Compound & Space group & Functional & Poisson's ratio (Hill average) & Longitudinal speed of sound in a polycrystal [km/s] & Transverse speed of sound in a polycrystal [km/s] & Elastic Debye temperature [K] \\
\hline
antifluorite disodium oxide & - & LDA & 0.237 & 6.409 & 3.761 & 525.0 \\
MgTi3N & Pm-3m & GGA-PBEsol & 0.253 & 7.983 & 4.593 & 625.6 \\
ScNbRh4 & F-43m, no. 216 & HSE & 0.316 & 6.019 & 3.121 & 416.2 \\
TiPtGe & P63mc, no. 186 & GGA-PBEsol & 0.332 & 4.618 & 2.318 & 308.2 \\